Simulation summary

SCAN gives a neutral O vacancy in Ba2Mg2Sb2O in P63/mmc (42-atom cell, from the pure elements) (remark: doubtful: it includes the strain energy of another functional's geometry) a formation energy of 5.93 eV.
DFT (PBEsol) gives a neutral Ag antisite on the Au site (5-fold site) in tetragonal AgAu₃La₂Si₄ in P4̄m2 (30 atoms per supercell, pure elements as reference) a formation energy of 0.90 eV.
r2SCAN+rVV10 gives a neutral Bi-on-Mn antisite in MnBiS2Cl in Pnma (40-atom cell, from the pure elements) (remark: not the ground state; doubtful: it includes the strain energy of another functional's geometry) a formation energy of 2.89 eV.
PET-MAD-S 1.6 (machine-learned potential) gives a neutral Sc-on-Hf antisite (site 1 of 2) in Sc3InHf2N6 in Pm (24-atom cell, from the pure elements) a formation energy of -0.84 eV.
SevenNet-0 (machine-learned potential) gives a neutral Te antisite on the Bi site in monoclinic Bi₂Sr₂O₂Te₃ in C2/m (27 atoms per supercell, pure elements as reference) a formation energy of 0.63 eV.
DFT (PBEsol) predicts that neutral interstitial Li in monoclinic PtAg₃F₇ in Cm (33 atoms per supercell, pure elements as reference) has a formation energy of -2.45 eV.
DFT (PBEsol) predicts that a neutral Al-on-Ru antisite (site 2 of 3) in Ti2Ru3Ir3Al4 in Imm2 (24-atom cell, from the pure elements) has a formation energy of 1.48 eV.
DFT (PBEsol) predicts that a neutral Ti vacancy (next to 10 Al and 2 Ti) in orthorhombic Al₆Pt₂TaTi₃ in Imm2 (24 atoms per supercell, pure elements as reference) has a formation energy of 2.45 eV.
DFT (PBEsol) gives a neutral Mo vacancy (site 1 of 3) in tetragonal Mo₃Ta₃C₄ in P4mm (40 atoms per supercell, pure elements as reference) a formation energy of 3.12 eV.
MS-PBEl predicts that a neutral Rh vacancy in hexagonal Rh₃Ru₄ in P6₃/m (28-atom simulation cell, Ru-rich chemical potentials) (remark: doubtful: it includes the strain energy of another functional's geometry) has a formation energy of 2.30 eV.
mBEEF predicts that a neutral S-on-Ga antisite (next to 1 In and 3 S) in In6Ga2Se7S in P3m1 (48-atom cell, from the pure elements) (remark: doubtful: it includes the strain energy of another functional's geometry) has a formation energy of 1.91 eV.
r2SCAN meta-GGA predicts that neutral interstitial Cu in orthorhombic SnCdK₂ in Cmcm (32 atoms per supercell, pure elements as reference) has a formation energy of 1.34 eV.